formula & system & method & remark & result \\
\hline
amorphous In-Ga-Zn oxide (In:Ga:Zn = 1:2:1) & O atom (neighbours Ga at 1.85 Å (which has 4 O), Ga at 1.96 Å (5 O), Zn at 2.08 Å (5 O), In at 2.19 Å (5 O)), defect-free, quenched sample 2, 1 eV broadening, energy scale calibrated to ZnO's measured peak & LAK with a full core hole on r2SCAN geometries & not checked against measurements; a learned potential made the glass & cross section at the 1st of 3 maxima in the O K-edge NEXAFS spectrum 1.11 Mb; σ$_{peak}$ (O K-edge, 2nd of 3 peaks) 0.78 Mb; O K-edge XAS peak height (absolute cross section, 3rd of 3 peaks) 0.69 Mb \\
β-gallia & Mo at an interstitial site (Mo$_{i}$) & DFT (r2SCAN) & the spin is unsure; a lower state may be missing & N$_{unpaired}$ (q = +6) 0.0; N$_{unpaired}$ (q = +5) 1; N$_{unpaired}$ (q = +4) 2; N$_{unpaired}$ (q = +3) 3; N$_{unpaired}$ (q = +2) 2; m$_{loc}$(Mo), q = +5, PAW-sphere projection 0.87 μ_B \\
association complex formed by ZrF$_4$ and Zn(C$_2$H$_5$)$_2$ in the gas phase before they exchange ligands to yield Zr(C$_2$H$_5$)F$_3$ and Zn(C$_2$H$_5$)F & singlet state & r2SCAN-D4//ωB97X-D3(BJ) & not checked against measurements & relative enthalpy at 298 K (vs. separated reactants) -23.6 kJ mol⁻¹ \\
the gas-phase dissociative ionization e⁻ + OEt → C2H5⁺ + O + 2 e⁻ & parent molecule: ethoxyl radical & ωB97M-V//ωB97X-D3(BJ) & not checked against measurements; a structure keeps a stray imaginary mode & thermochemical onset at 0 K 12.02 eV \\
corundum (aluminium oxide) & N at an interstitial site (N$_{i}$), using elemental reference phases for the atomic chemical potentials & rev-vdW-DF2 with HSE06 band edges & a lower state may be missing; not checked against measurements & defect formation energy E^f for a mid-gap Fermi level 6.91 eV; defect charge state q (E$_F$ at midgap) -1 e \\
amorphous 5:1:3 indium-gallium-zinc oxide & Ga atom (bonded to 4 O; 2.44 Å from the defect) at interstitial H (charge +1; as a hydroxyl; nearest metals Ga at 2.4 Å, Zn at 2.5 Å, Zn at 2.6 Å, Zn at 3.1 Å and Ga at 3.2 Å) & DFT (r2SCAN) & such values missed their lab check; a learned potential made the glass; includes a lasting rearrangement of the glass & C_Q(⁷¹Ga) 12.4 MHz; η$_Q$ 0.45 \\
α-cristobalite SiO2(101) with 4.9 single silanols per nm² & reaction O-Hf(C5H5)(NMe2)2* + H2 → O-HfH(C5H5)(NMe2)* + HNMe2 (co-reactant's ligand exchange; following O-H* + HfCp(NMe2)3 → O-Hf(C5H5)(NMe2)2* + HNMe2; the grafted Hf is bonded to one O of the surface), 1.63 nm² cell & HSE06-D3(BJ)//r2SCAN+rVV10 & not checked against measurements & pre-reaction adsorption energy, negative when bound -0.06 eV \\
Cl_O in an amorphous-SiO$_2$ stack between Ru(0001) electrodes carrying 1.1×10¹⁴ additional O per cm² & interface #1, 2.1 Å from the electrode's outermost atomic layer, first shell of 1 Ru and 1 Si, 10.5×10¹³/cm² & DFT (r2SCAN) & one site in one model; the defect moves or rebonds away from this site; not checked against measurements & formation energy at the metal gate Fermi level, chemical potentials from Cl$_2$ and O$_2$ molecules 1.20 eV \\
pair of neutral Y and Xe atoms in vacuum & lowest-lying state found, classical elastic scattering, repulsive part of the interaction, vs. relative kinetic energy & scalar-relativistic MP2 & not checked against measurements; less sure, as one determinant describes the pair poorly & momentum-transfer cross section at 100 eV 6.10 Å²; momentum-transfer cross section at 300 eV 3.65 Å²; momentum-transfer cross section at 1000 eV 1.92 Å²; momentum-transfer cross section at 3000 eV 1.02 Å² \\
clean Ge(001)-2×1, strained by −3.0% in its plane & reaction SiHCl3(g) → SiHCl2* + Cl* (dissociative adsorption; the two halves go to the two atoms of one dimer) at whichever two nearby dimer atoms give the lowest path (bare Ge and bare Ge), 2.41 nm² cell & rev-vdW-DF2//r2SCAN+rVV10 & not checked against measurements & pre-reaction adsorption energy, negative when bound -0.35 eV; reaction energy ΔE, separated reactants → product -1.33 eV \\
gas-phase dissociative electron attachment e⁻ + EtOH → OEt + H⁻ & parent molecule: ethanol & B2GP-PLYP-D3(BJ)//ωB97X-D3(BJ) & not checked against measurements; a structure keeps a stray imaginary mode & thermochemical onset at 0 K 3.80 eV \\
bare InP(110) & Si atom (in C3H9Si; bonded to 3 C, and to P of the surface) of the adsorbed product of the step SiMe3(NMe2) → SiMe3* + NMe2*, coverage 0.68 per nm² & HSE06 ΔSCF on r2SCAN+rVV10 geometries & its lab check passed, but had no case like this; the product may have lower forms & E$_B$(Si 2p3/2) (adsorbate-free surface E$_{vac}$ = 0, calibrated to one experimental line) 105.14 eV \\
a free-standing (101) film of 6 cation layers cut from tetragonal (P42/nmc) Hf0.5Zr0.5O2 & indexed on a 3.6 × 3.6 × 5.2 Å cell, Hf and Zr in alternate planes, bare, doped with 2 Gd for Hf and 1 O vacancy per 45 Å² cell, dopants in the middle layers & r2SCAN+rVV10 & not checked against measurements; the doped film is only metastable & average ECN of Gd 7.3; mean Gd–ligand bond length 2.333 angstrom; average net Bader charge per Gd atom 2.12 e; Gd–Gd nearest-neighbour separation 3.54 angstrom; shortest Gd–V_O distance 4.08 angstrom; mean change in the vectors of bonds distant from the dopant sites 0.14 angstrom \\
Cu in place of one Ni atom 0.3 Å below the Ni/Si-terminated NiSi(111) surface & axes b < a < c & rev-vdW-DF2 & this method missed its lab check on pure metals & substitution energy of Cu for Ni relative to solid Cu and ferromagnetic bulk Ni 0.86 eV; energy of the impurity at this site relative to the same kind of site 4.0 Å deep (negative means more stable here) -0.39 eV \\
amorphous In-Zn oxide (In:Zn = 1:5) & O atom (bonded to 1 In and 3 Zn; 3.82 Å from the defect) at an O vacancy holding one H (charge +1; as H on metal; the missing O was bonded to 1 In and 3 Zn; nearest metals Zn at 1.9 Å, Zn at 2.0 Å, In at 2.4 Å, Zn at 2.8 Å and Zn at 3.1 Å) & DFT (r2SCAN) & not checked against measurements; a learned potential made the glass; without the cell's charged background, about 0.2 eV higher per unit of positive charge; with the core hole its sign may differ & ΔE$_B$(O 1s, initial state) with respect to the pristine-film O average 0.41 eV; initial-state O 1s core-level shift (CLS) from the same atom's binding energy in the pristine structure 0.05 eV \\
m-zirconium oxide & substitutional Pd on the Zr site (Pd$_{Zr}$), dopant-favourable growth limit, (Δμ_Pd, Δμ_Zr) = (-0.08, -9.04) eV with respect to the elements & r2SCAN with HSE06 band edges & not checked against measurements & ΔE$_f$(q = 0) with the Fermi energy at the VBM 1.99 eV; ΔE$_f$(q = -1) with the Fermi energy at the VBM 4.47 eV; ΔE$_f$(q = -2) with the Fermi energy at the VBM 6.98 eV; ΔE$_f$(q = -3) with the Fermi energy at the VBM 11.21 eV; defect formation energy E^f for a mid-gap Fermi level 1.77 eV \\
pair of neutral O and Re atoms in vacuum & different orbitals for different spins, lowest state found & scalar-relativistic Hartree-Fock & unlike r2SCAN's & net unpaired electron count at an internuclear distance of 1.5 Å 5 \\
wurtzite-type CoO(0001) surface with a bridging OH coverage of 5.7 nm⁻² (model of the native oxide of Co) & inhibitor layer of pyridine (bound by pyridine → pyridine*), slab cell with a surface area of 1.40 nm² & r2SCAN+rVV10 & this method missed its lab check on layers' densities and losses; this layer may not form & saturated surface coverage, with filling stopped when sites run out or the energy gain per further molecule is more than 0.5 eV below that of the first 2.8 molecules per nm² \\
gaseous In(iPr) & name: isopropylindium & ωB97M-V//ωB97X-D3(BJ) & not checked against measurements & adiabatic ionization energy (AIE) 6.63 eV \\
AlH$_3$I* ⟶ AlH$_3$* + I* at the Al-terminated (110) facet of γ-phase TiAl & - & harmonic transition-state theory on optB88-vdW//rev-vdW-DF2 & the same calculation in rev-vdW-DF2 missed its lab check on barriers & log10 of the reverse rate constant in s⁻¹ at 300 °C, per site at unit coverages 11.8 \\
OH-terminated m-HfO$_2$($\bar{1}$11) (terminal OH: 2.3 nm⁻², bridging OH: 2.3 nm⁻²) & C atom (bonded to 2 H, C and Al; C-C 1.54 Å, C-Al 1.98 Å) of intact adsorbed AlEt3, surface concentration Γ = 0.76 nm⁻² & HSE06 ΔSCF on r2SCAN+rVV10 geometries & its lab check passed, but had no case like this; a bond of the surface opens & E$_B$(C 1s) (adsorbate-free surface E$_{vac}$ = 0, calibrated to one experimental line) 288.04 eV \\
HCHO adsorbed on the (10$\bar{1}$2) facet of TaSi$_2$ with Si as the terminating layer & - & optB88-vdW//rev-vdW-DF2 & the same calculation in rev-vdW-DF2 missed its lab check on binding energies; the surface itself rearranges & harmonic Gibbs free energy of adsorption at 10 Pa and 200 °C -0.69 eV; harmonic Gibbs free energy of adsorption at 10 Pa and 300 °C -0.42 eV; harmonic Gibbs free energy of adsorption at 10 Pa and 400 °C -0.15 eV \\
ZrO$_2$:Y,Ta (12.5 and 12.5 cat%, respectively) in the monoclinic P21/c phase & fully relaxed Zr$_{24}$Y$_4$Ta$_4$O$_{64}$ supercell, one special quasi-random structure & DFT-PBEsol & not checked against measurements & energy relative to the polar orthorhombic Pca2_1 phase -36.7 meV per formula unit \\
surface reaction CH$_3$CO(ads) + O(ads) → CH$_2$CO(ads) + OH(ads) on Ir(211) & - & harmonic transition-state theory on optB88-vdW//rev-vdW-DF2 & the same calculation in rev-vdW-DF2 missed its lab check on barriers; the barrier may be too low, as DFT didn't follow the whole path & base-10 logarithm of the per-site forward rate constant in s⁻¹ at 200 °C and unit coverages -4.5; base-10 logarithm of the per-site forward rate constant in s⁻¹ at 300 °C and unit coverages -1.7; base-10 logarithm of the per-site forward rate constant in s⁻¹ at 400 °C and unit coverages 0.2; log10 of the reverse rate constant in s⁻¹ at 300 °C, per site at unit coverages 1.1 \\